DFT results

phosphorus-containing Σ = 7 (321)[-111] symmetrical tilt boundary in body-centred cubic Mo, occupying Mo lattice sites, 1.08 solutes per nm² / r²SCAN + Landauer transport (remark: this method missed its lab check on pure metals' clean boundaries; may not be converged) / solute-induced increase in specific grain boundary resistance 0.066 fΩ m² / ASR (area-specific resistance) 0.833 fΩ m² / mean electron reflection probability 49.8 % / Landauer conductance per unit area 0.5982 ×10¹⁵ S/m²
Cl-decorated Σ5 (310)[001] symmetric tilt GB in face-centred cubic Cu, occupying Cu lattice sites, 2.47 solutes per nm² / PBEsol + Landauer transport (remark: the same calculation in r2SCAN missed its lab check on pure metals' clean boundaries) / solute-induced increase in specific grain boundary resistance 0.365 fΩ m² / ASR (area-specific resistance) 0.516 fΩ m² / mean electron reflection probability 37.2 % / Landauer conductance per unit area 0.7202 ×10¹⁵ S/m²
interstitially dissolved carbon at the asymmetric 86° boundary between (8 -9 1 5) and (4 -3 -1 -15) facing planes in hcp ruthenium, site no. 71 of 84 in order of increasing energy from a machine-learning potential, 0.97 solutes per nm² / PBEsol + Landauer transport (remark: the same calculation in r2SCAN missed its lab check on pure metals' clean boundaries) / solute-induced increase in specific grain boundary resistance 0.031 fΩ m² / ASR (area-specific resistance) 0.847 fΩ m² / mean electron reflectance with the (8 -9 1 5) grain as the incident side 55.1 % / mean electron reflectance with the (4 -3 -1 -15) grain as the incident side 60.9 % / Landauer conductance per unit area 0.6851 ×10¹⁵ S/m²
S at the Σ3(112)[1-10] symmetric tilt GB in fcc Rh, interstitial solute, areal density 1.41 nm⁻² / LAK + Landauer transport (remark: the same calculation in r2SCAN missed its lab check on pure metals' clean boundaries; may not be converged) / solute-induced increase in specific grain boundary resistance 0.002 fΩ m² / ASR (area-specific resistance) 0.349 fΩ m² / mean electron reflection probability 44.9 % / Landauer conductance per unit area 1.287 ×10¹⁵ S/m²
Zn at the Σ11 (113)[1-10] symmetric tilt grain boundary in fcc Ir, substituting for Ir, 8.16 solute atoms per nm² / r²SCAN + Landauer transport (remark: this method missed its lab check on pure metals' clean boundaries; may not be converged) / solute-induced increase in specific grain boundary resistance 0.423 fΩ m² / ASR (area-specific resistance) 0.708 fΩ m² / mean electron reflection probability 59.1 % / Landauer conductance per unit area 0.8343 ×10¹⁵ S/m²
Ni substituting for Al at the Σ3 (112)[1-10] symmetric tilt grain boundary in CsCl-type RuAl, 1.15 solute atoms per nm² / PBEsol + Landauer transport (remark: the same calculation in r2SCAN missed its lab check on pure metals' clean boundaries; a lower, rearranged form isn't counted; may not be converged) / solute-induced increase in specific grain boundary resistance 0.112 fΩ m² / ASR (area-specific resistance) 0.734 fΩ m² / mean electron reflection probability 50.0 % / Landauer conductance per unit area 0.6817 ×10¹⁵ S/m²
substitutional Cl on Ni sites at the Σ3 (111)[1-10] STGB in CsCl-structured NiAl, 1.76 at/nm² of solute / PBEsol + Landauer transport (remark: the same calculation in r2SCAN missed its lab check on pure metals' clean boundaries; may not be converged) / solute-induced increase in specific grain boundary resistance 0.39 fΩ m² / ASR (area-specific resistance) 1.07 fΩ m² / mean electron reflection probability 53.6 % / Landauer conductance per unit area 0.5018 ×10¹⁵ S/m²